We ran r2SCAN+rVV10 with HSE06 band edges on F-43m GaP(110) on Pm-3m SrTiO3(110) and found that its valence band offset of GaP with respect to SrTiO3 is 3.10 eV and its conduction band offset of GaP with respect to SrTiO3 is 1.98 eV.